First-principles data

formula & case & method & remark & solute segregation energy from the preferred site in bulk rhodium (negative for binding) [eV] \\
\hline
Mo diffusion along the Σ5 twist grain boundary on the (001) plane of fcc Rh & - & PBEsol & the same calculation in r2SCAN missed its lab check & -0.17 \\
Mo hopping along the Rh/TiN coincidence interface (Rh(111) ∥ TiN(111), Ti-terminated) & 16:13 surface unit cells, twist angle 13.9°, in-plane strain in TiN of -0.4% and -0.4% & r²SCAN & this method missed its lab check; an idealized interface; metastable, as the host can rebuild around the defect & 0.23 \\
Pt interface diffusion at the Rh(111) ∥ α-quartz SiO2(0001) CSL interface (O-terminated) & 13:4 surface unit cells, twist angle 13.9°, in-plane strain in SiO2 of -1.5% and -1.5% & PBEsol & the same calculation in r2SCAN missed its lab check; an idealized interface & -0.14 \\
S diffusion along the coincidence interface of Rh(111) with Si-terminated 3C-SiC(111) & 4:3 surface unit cells, twist angle 30°, in-plane strain in SiC of 0.7% and 0.7% & r²SCAN & this method missed its lab check; an idealized interface & -0.72 \\